Calculated properties

underdense amorphous InGaZnO4 of density 5.53 g/cm³, O atom (bonded to 1 Ga and 3 Zn; 3.05 Å from the defect) at an O vacancy holding two H (charge 0; as two H on metals; the missing O was bonded to 1 In and 2 Ga; nearest metals Ga at 1.6 Å, In at 2.2 Å, Ga at 2.5 Å, Zn at 2.9 Å and Ga at 3.6 Å) / DFT (r2SCAN) (remark: not checked against measurements; a learned potential made the glass; with the core hole its sign may differ) / initial-state O 1s core-level shift (CLS) from the mean O binding energy in the defect-free film 1.07 eV / initial-state O 1s core-level binding energy shift relative to the same atom in the defect-free structure -0.10 eV